Calculations on a lone H atom on unsupported graphene having a 21.8° tilt boundary of pentagon-heptagon defects with transition-state theory on r²SCAN+rVV10 (remark: not checked against measurements; bonds of the sheet break open; the atom probably desorbs more easily than it passes; rough, by a factor of ten or more; no tunnelling) yield a log10 of the hopping rate in 1/s over the barrier through the sheet, from the landing position at 25 °C of -36.1, a base-10 logarithm of the rate prefactor in s⁻¹ for passing through the sheet from the landing position, T = 25 °C of 14.3, a log10 of the hopping rate in 1/s over the barrier through the sheet, from the landing position at 400 °C of -8.5 and a base-10 logarithm of the rate prefactor in s⁻¹ for passing through the sheet from the landing position, T = 400 °C of 13.8. With transition-state theory on r²SCAN+rVV10, we obtain for one hydrogen atom on suspended defect-free monolayer 1H-WS2 (remark: not checked against measurements; bonds of the sheet break open; the atom probably desorbs more easily than it passes; rough, by a factor of ten or more; no tunnelling) a log10 of the hopping rate in 1/s over the barrier through the sheet, from the landing position at 25 °C of -3.6, a base-10 logarithm of the rate prefactor in s⁻¹ for passing through the sheet from the landing position, T = 25 °C of 13.4, a log10 of the hopping rate in 1/s over the barrier through the sheet, from the landing position at 400 °C of 5.7 and a base-10 logarithm of the rate prefactor in s⁻¹ for passing through the sheet from the landing position, T = 400 °C of 13.2. Calculations on an isolated fluorine atom on freestanding graphene with a one-ring, six-atom nanopore whose 6 rim carbons are replaced by nitrogen with transition-state theory on RPBE-D3(0) on r²SCAN+rVV10 geometries (remark: not checked against measurements; rough, by a factor of ten or more; no tunnelling) yield a log10 of the hopping rate in 1/s over the barrier through the sheet, from the landing position at 25 °C of 4.2 and a log10 of the hopping rate in 1/s over the barrier through the sheet, from the landing position at 400 °C of 9.6. With transition-state theory on rev-vdW-DF2 on r²SCAN+rVV10 geometries, we obtain for one Cl guest atom on free-standing monolayer h-BN containing a four-atom pore (one N site and its three neighbours) whose 6 rim atoms each bear one H (remark: not checked against measurements; the atom probably desorbs more easily than it passes; rough, by a factor of ten or more; no tunnelling) a log10 of the hopping rate in 1/s over the barrier through the sheet, from the landing position at 25 °C of -8.1 and a log10 of the hopping rate in 1/s over the barrier through the sheet, from the landing position at 400 °C of 2.9. With transition-state theory on r²SCAN+rVV10, we obtain for one F atom on free-standing monolayer h-BN with a four-atom hole (one N and its three neighbours) (remark: not checked against measurements; bonds of the sheet break open; a lower site may be missing; only between two bound sites, not for getting free; leaving the opening costs more; rough, by a factor of ten or more; no tunnelling) a log10 of the hopping rate in 1/s over the barrier through the sheet, from the landing position at 25 °C of 3.9, a base-10 logarithm of the rate prefactor in s⁻¹ for passing through the sheet from the landing position, T = 25 °C of 12.5, a log10 of the hopping rate in 1/s over the barrier through the sheet, from the landing position at 400 °C of 8.7 and a base-10 logarithm of the rate prefactor in s⁻¹ for passing through the sheet from the landing position, T = 400 °C of 12.6. With transition-state theory on RPBE-D3(0) on r²SCAN+rVV10 geometries, we obtain for one Se atom on free-standing graphene with a four-atom hole (one C and its three neighbours) (remark: not checked against measurements; bonds of the sheet break open; a lower site may be missing; only between two bound sites, not for getting free; rough, by a factor of ten or more; no tunnelling) a log10 of the hopping rate in 1/s over the barrier through the sheet, from the landing position at 25 °C of -0.1 and a log10 of the hopping rate in 1/s over the barrier through the sheet, from the landing position at 400 °C of 6.8. Calculations on one NO molecule on free-standing nanoporous graphene (one C6 ring removed, 6 edge atoms each passivated by one H) with transition-state theory on rev-vdW-DF2 on r²SCAN+rVV10 geometries (remark: not checked against measurements; a lower site may be missing; rough, by a factor of ten or more; no tunnelling) yield a decadic logarithm of the sheet penetration rate (s⁻¹ per opening, from free gas at 1 bar, 25 °C) of -16.4 and a decadic logarithm of the sheet penetration rate (s⁻¹ per opening, from free gas at 1 bar, 400 °C) of -4.6. With transition-state theory on r²SCAN+rVV10, we obtain for one S atom on suspended graphene with a hexavacancy whose 6 rim carbons are each passivated by one F (remark: not checked against measurements; the atom probably desorbs more easily than it passes; rough, by a factor of ten or more; no tunnelling) a log10 of the hopping rate in 1/s over the barrier through the sheet, from the landing position at 25 °C of -21.9, a base-10 logarithm of the rate prefactor in s⁻¹ for passing through the sheet from the landing position, T = 25 °C of 12.7, a log10 of the hopping rate in 1/s over the barrier through the sheet, from the landing position at 400 °C of -2.6 and a base-10 logarithm of the rate prefactor in s⁻¹ for passing through the sheet from the landing position, T = 400 °C of 12.7. With transition-state theory on HSE06-D3(BJ) on r²SCAN+rVV10 geometries, we obtain for a single H atom on free-standing monolayer 1H-MoS2 with O substituting one S in the top layer (remark: not checked against measurements; the atom probably desorbs more easily than it passes; rough, by a factor of ten or more; no tunnelling) a log10 of the escape rate through the sheet in s⁻¹ from where it lands coming from above, T = 25 °C of -12.8 and a log10 of the escape rate through the sheet in s⁻¹ from where it lands coming from above, T = 400 °C of 1.7. Calculations on one fluorine atom on suspended defect-free monolayer 1H-MoS2 with transition-state theory on RPBE-D3(0) on r²SCAN+rVV10 geometries (remark: not checked against measurements; bonds of the sheet break open; the atom probably desorbs more easily than it passes; rough, by a factor of ten or more; no tunnelling) yield a log10 of the hopping rate in 1/s over the barrier through the sheet, from the landing position at 25 °C of -48.0 and a log10 of the hopping rate in 1/s over the barrier through the sheet, from the landing position at 400 °C of -14.7.